First-principles data

Task: estimate the HSE result for Zn substituting for Cd (site 4 of 7) in Cd<sub>7</sub>S<sub>6</sub>Se (#1) (substituted fraction x = 1/14) (remark: doubtful: it includes the strain energy of another functional's geometry).
Answer: substitution energy -0.26 eV